DFT results

With DFT (r2SCAN), we obtain for yttrium iridium tin silicide (Y2Ir5SnSi2) (P4/mbm) a volume of 16.8 Å³ per atom. Calculations on magnesium manganese chloride (Mg5MnCl12) (C2/m) with r2SCAN+U+rVV10 yield a magnetisation of 0.15 T. Calculations on Nb5VSn2 (P-4m2) with DFT (r2SCAN) yield a states at the Fermi level of 0.97 per eV per atom. With DFT (r2SCAN), we obtain for barium copper silicide (BaCu2Si3) (Cmcm) an elastic constant (C11) of 184 GPa, an elastic constant (C12) of 55.5 GPa, an elastic constant (C13) of 35.0 GPa, an elastic constant (C22) of 148 GPa, an elastic constant (C23) of 48.4 GPa and an elastic constant (C33) of 127 GPa. With hybrid DFT (HSE06), we obtain for potassium cerium uranium sulfide (K2CeUS4) (P2/m) a theoretical least direct gap of 0.74 eV. With hybrid DFT (HSE06), we obtain for K5Ce2(SO4)6·H2O (Cc) a theoretical band gap of 0.25 eV. Calculations on strontium iridium silicide (Sr2Ir5Si4) (Fmmm) with DFT (r2SCAN) yield a unscreened plasma energy of free electrons of 4.16 eV, a least unscreened plasma energy over polarisations of 2.05 eV, a lowest plasmon of 17.40 eV, a plasmonic quality −ε1/ε2 at 633 nm of 0.13, a sunlight absorbed by an opaque piece of 46 % and a daylight through a 10 nm film of 38 %. Calculations on the Ti-Ir-Sn compound Ti6IrSn (Amm2) with DFT (r2SCAN) yield a states at the Fermi level per eV per atom of its element (Ti 3d) of 0.90, a states at the Fermi level per eV per atom of its element (Ir 5d) of 0.33, a states at the Fermi level per eV per atom of its element (Sn 5s) of 0.024 and a states at the Fermi level per eV per atom of its element (Sn 5p) of 0.15. Calculations on the Ti-Fe-Rh-Al compound Ti3FeRh2Al3 (P-62m) with DFT (r2SCAN) yield a resistivity times mean free path along worst axis of 39.7 ×10⁻¹⁶ Ω m². With DFT (r2SCAN), we obtain for the Ti-Cu compound TiCu2 (I4/mmm) a states at the Fermi level per eV per atom of its element (Ti 3d) of 0.67 and a states at the Fermi level per eV per atom of its element (Cu 3d) of 0.047. With DFT (r2SCAN), we obtain for ScZrFe2Ge2C (Cm) a bulk modulus of 138 GPa. Calculations on lead bismuth plutonium oxide (PbBiPuO6) (P-31c) with DFT (r2SCAN) yield a hole mass (in the ab plane) of 4.8 m_e and a hole mass (along c) of 1.6 m_e.